Formula & Symmetry & Case & Method & Surface formation energy [J/m²] \\
\hline
LiMgGa(101) surface & Pnma & - & DFT (r2SCAN) & 0.66 \\
Hf3CoRh2Bi3 & I-4m2 & (114) surface, no spin & DFT (r2SCAN) & 1.58 \\
NaAg$_{2}$(331) surface & Fd$\bar{3}$m & - & DFT (r2SCAN) & 0.72 \\
Ba2CdTaO6 & Fm-3m & (110) surface & r²SCAN+D3 & 1.10 \\